Computed values

With r²SCAN+rVV10, we obtain for Ca2Bi3 (Immm) a first-neighbor distance r(Bi–Bi) of 3.22 Å and a Ca–Bi nearest-neighbor distance of 3.31 Å.

Calculations on Sr3Ce2NpN6 (C2/m, monoclinic) with r²SCAN yield a Np–N nearest-neighbor distance of 2.17 Å, a Ce–N nearest-neighbor distance of 2.43 Å and a Sr–N nearest-neighbor distance of 2.68 Å.

With r²SCAN, we obtain for Cs3Ba(AsO4)2 (C2/m, monoclinic) an As–O nearest-neighbor distance of 1.69 Å, a Ba–O nearest-neighbor distance of 2.63 Å and a Cs–O nearest-neighbor distance of 2.94 Å.

With r²SCAN, we obtain for SrPd9Pt3 (C2/m, monoclinic) a first-neighbor distance r(Pd–Pd) of 2.63 Å, a Pd–Pt nearest-neighbor distance of 2.63 Å, a first-neighbor distance r(Pt–Pt) of 2.63 Å and a Sr–Pd nearest-neighbor distance of 3.20 Å.

With r²SCAN, we obtain for V3Al7 (C2/m, monoclinic) a V–Al nearest-neighbor distance of 2.65 Å and a first-neighbor distance r(Al–Al) of 2.66 Å.

Calculations on CuAu5Bi (P4/mmm, tetragonal) with r²SCAN yield a first-neighbor distance r(Au–Au) of 2.81 Å, a Cu–Au nearest-neighbor distance of 2.81 Å and an Au–Bi nearest-neighbor distance of 3.04 Å.

With r²SCAN+rVV10, we obtain for Na2Sc2ZrSe6 (C2/m, monoclinic) a Zr–Se nearest-neighbor distance of 2.69 Å, a Sc–Se nearest-neighbor distance of 2.71 Å and a Na–Se nearest-neighbor distance of 2.95 Å.

Calculations on Cs2AlPu3O12 (R-3m) with r²SCAN yield an Al–O nearest-neighbor distance of 1.90 Å, a Pu–O nearest-neighbor distance of 1.91 Å and a Cs–O nearest-neighbor distance of 3.23 Å.

Calculations on NiRhSn4 (I4/mcm, tetragonal) with r²SCAN yield a Rh–Sn nearest-neighbor distance of 2.77 Å and a Ni–Sn nearest-neighbor distance of 2.82 Å.

With r²SCAN, we obtain for IrAl3 (P42/mnm) an Ir–Al nearest-neighbor distance of 2.43 Å.

With r²SCAN, we obtain for Sr8GaGe2 (C2/m, monoclinic) a Sr–Ge nearest-neighbor distance of 3.16 Å and a Sr–Ga nearest-neighbor distance of 3.30 Å.

With r²SCAN+U+rVV10, we obtain for Cu(NH3)2CO3 (P21/c, monoclinic) a N–H nearest-neighbor distance of 1.02 Å, a C–O nearest-neighbor distance of 1.26 Å and a Cu–N nearest-neighbor distance of 1.98 Å.

Calculations on Cs2MgCrS4 (Fddd, orthorhombic) with r²SCAN+rVV10 yield a Cr–S nearest-neighbor distance of 2.19 Å, a Mg–S nearest-neighbor distance of 2.41 Å and a Cs–S nearest-neighbor distance of 3.55 Å.

With r²SCAN, we obtain for Zr2Mo (C2/m, monoclinic) a Zr–Mo nearest-neighbor distance of 2.78 Å.

Calculations on RbLi2YBr6 (R3, rhombohedral) with r²SCAN+rVV10 yield a Li–Br nearest-neighbor distance of 2.66 Å, an Y–Br nearest-neighbor distance of 2.80 Å and a Rb–Br nearest-neighbor distance of 3.24 Å.

Calculations on K4TlAt5 (I4/mmm, tetragonal) with r²SCAN+rVV10 yield a K–At nearest-neighbor distance of 3.56 Å and a Tl–At nearest-neighbor distance of 3.56 Å.